Computed values

Calculations on POF3 adsorbed on Ir(111) with a precoverage of 2.9 PF3 nm⁻² (1.03 nm² cell) with rev-vdW-DF2 yield a minimum adsorbate–surface O–Ir distance of 2.13 Å, a minimum adsorbate–surface P–Ir distance of 2.30 Å, an intramolecular O–P bond length of the adsorbed species of 1.80 Å and a longest P–F bond in the adsorbed species of 1.64 Å.
With r2SCAN, we obtain for an O atom (bonded to 1 Ga and 2 Zn; 3.93 Å from the defect) at an O vacancy holding one H (charge -1; as H on metal; the missing O was bonded to 1 Ga and 2 Zn; nearest metals Ga at 1.5 Å, Zn at 1.7 Å, Zn at 1.8 Å, Zn at 2.7 Å and Ga at 3.3 Å) in amorphous In-Ga-Zn-O (In:Ga:Zn = 1:3:6) (remark: not checked against measurements; a learned potential made the glass; metals trap two of the electrons, and in HSE06 such forms are almost never as stable as charge +1; without the cell's charged background, about 0.2 eV higher per unit of positive charge; with the core hole its sign may differ) an initial-state contribution to the O 1s binding energy shift from the average over O atoms in the defect-free film of 0.17 eV and an O 1s binding energy shift in the initial-state approximation, relative to the same atom without the defect of -0.16 eV.
Calculations on the Ga_{N} defect in wurtzite GaN (charge +3, spin 1/2, about Cs symmetry, nucleus: N with 4 Ga at 1.85 to 1.97 Å, 3.49 Å from the atom with the most spin, mean of 2 alike) with HSE06 (remark: this charge is never the stable one) yield a smallest-magnitude principal value of the ¹⁴N hyperfine tensor of 4.97 MHz, an intermediate-magnitude principal value of the ¹⁴N hyperfine tensor of 5.03 MHz, a largest-magnitude principal component of the nitrogen-14 hyperfine interaction of 9.67 MHz and a core-polarization contribution to the ¹⁴N isotropic hyperfine coupling constant of -1.43 MHz.
With BEEF-vdW on rescaled rev-vdW-DF2 geometries, we obtain for Ti in place of one Ni atom 0.7 Å below the Ni-terminated δ-Ni2Si(100) surface (axes b < a < c) (remark: the same calculation in rev-vdW-DF2 missed its lab check on pure metals; a host atom moved far off its site) a solute segregation energy (zero at the corresponding site 3.8 Å deep, negative where this site is more stable) of 0.03 eV.
With binary-encounter-Bethe (BEB) theory on Hartree-Fock orbitals with an ωB97M-V threshold, we obtain for gaseous WF5(NHMe) (name: pentafluoro(methylamido)tungsten) (remark: not checked against measurements; Hartree-Fock's electronic state may differ from DFT's) a rate coefficient for ionization by electron impact (Maxwell–Boltzmann distribution, k_BT_e = 2 eV) of 6.8e-17 m³/s, a rate coefficient for ionization by electron impact (Maxwell–Boltzmann distribution, k_BT_e = 3 eV) of 7.2e-16 m³/s, a rate coefficient for ionization by electron impact (Maxwell–Boltzmann distribution, k_BT_e = 5 eV) of 6.6e-15 m³/s and a rate coefficient for ionization by electron impact (Maxwell–Boltzmann distribution, k_BT_e = 10 eV) of 5e-14 m³/s.
With ωB97M-V/SMD//B3LYP-D4, we obtain for Si(OH)2F–OSi(OH)3 + H3O⁺(aq) (Si–O acid hydrolysis, SiO2 cluster model) (3 further explicit waters, etchant at 1 mol/L, an alternative to the lowest path found, associative path) (remark: this method missed its lab check; probably too high, as the hydronium must stay beside the bond) a Gibbs energy of activation at 25 °C taken as the largest increase from the reactants or any preceding minimum of 80.8 kJ mol⁻¹.
Calculations on a surface Al atom (bonded to 3 N, and to Cl of the adsorbate; 0.1 Å above the adsorbate-free surface's top heavy atom) beside reacted SiCl4 (split into Cl3Si (on Al and N) and Cl (on Al)) on clean AlN(10-10) surface (coverage 1.08 per nm²) with HSE06 ΔSCF on r²SCAN+rVV10 geometries (remark: its lab check passed, but had no case like this; its calibration, in a metal, may not carry over; other products may be lower) yield an Al 2p3/2 binding energy (referenced to the vacuum level of the adsorbate-free surface, calibrated to one measured line) of 78.62 eV.
Calculations on an O atom (neighbours Ga at 1.79 Å (which has 4 O), In at 2.10 Å (5 O), In at 2.10 Å (5 O); 2.12 Å from the defect) at an O vacancy (charge +1; the missing O was bonded to 2 In, 1 Ga and 1 Zn; nearest metals Zn at 1.9 Å, In at 2.2 Å, Ga at 2.4 Å, In at 2.6 Å and Zn at 3.1 Å) in amorphous In-Ga-Zn oxide (In:Ga:Zn = 2:1:2) with LAK on r²SCAN geometries (remark: a learned potential made the glass; it may ionize in a larger cell; this form is never the stable one in HSE06) yield a s-orbital spin population in the atom's PAW sphere of 0.005 electrons and a p-electron spin moment of the atom within its PAW sphere of 0.035 electrons.
With r²SCAN+rVV10 with HSE06 band edges, we obtain for the Mg_{Ga} defect in zinc-blende GaSb (space group #216) (in the growth that favours it most, with chemical potentials relative to the elements of -0.82 eV for Mg and -0.42 eV for Ga) (remark: an unsure finite-size correction; not checked against measurements) a formation energy at the VBM for charge state -1 of 0.86 eV and a formation energy (EF = Eg/2) of 0.42 eV.
With harmonic transition-state theory on r²SCAN+rVV10//rev-vdW-DF2, we obtain for CH3CH2C_ad → CH3CHC_ad + H_ad on Al-terminated γ-TiAl (110) (remark: the same calculation in rev-vdW-DF2 missed its lab check on barriers; the slab's lower magnetic state isn't used) a 200 °C forward rate constant, log10(k/s⁻¹) of 3.8, a 300 °C forward rate constant, log10(k/s⁻¹) of 5.4, a 400 °C forward rate constant, log10(k/s⁻¹) of 6.5 and a log10 of the reverse reaction rate per site in s⁻¹ at unit coverages and 300 °C of 4.5.
With LDA, we obtain for rutile TiO2 with 2 In for Ti and 2 interstitial Li in 8 formula units (lowest arrangement found, stress-free, space group C2, the ideal rutile cell's axes a ≤ b, single domain at 0 K and fixed strain) (remark: the same calculation in r2SCAN+rVV10 missed its lab check; the cell is polar, so this may be a frozen ferroelectric's response; undoped rutile TiO2 comes out much too soft) a lowest principal static dielectric constant of 19.7, a second-largest principal static dielectric constant of 59.5 and an ε_static (largest eigenvalue) of 72.2.
Calculations on the aqueous equilibrium [In(H2O)6]³⁺ + C6H5O7³⁻ ⇌ [In(C6H5O7)(H2O)4] + 2 H2O (ligand, in any protonation state: citrate) with r²SCAN-D4/SMD//B3LYP-D4 with 12 explicit outer waters (remark: the same calculation in ωB97M-V/SMD missed its lab check; the method's mean absolute error on like measurements is 1.9 log units) yield a base-10 logarithm of the binding constant K at 25 °C of 15.3.